three-step thermal ALD of Mo on the Mo(110) surface with sequential Mo(CH2CHCH2)4, O2 and NH3 exposures, doses: 10 Pa for 2 s then 100 Pa for 10 s then 100 Pa for 10 s, with 5 s purges by a mean-field microkinetic model on r2SCAN+rVV10//rev-vdW-DF2 (worse than guessing on published processes) (remark: this model missed its lab check; the precursor already loosens a ligand as it lands; the model has no sink for the precursor's carbon, so any that stays limits growth; saturation is unsure, as dense layers rebuild the surface; no growth of Mo, with solid MoO2 favoured; that may be false, as this functional puts deposition too far uphill) -> net Mo deposition per ALD cycle at 100 °C 0.00 atoms/nm², net Mo deposition per ALD cycle at 200 °C 0.00 atoms/nm², net Mo deposition per ALD cycle at 300 °C 0.00 atoms/nm², net Mo deposition per ALD cycle at 400 °C 0.00 atoms/nm²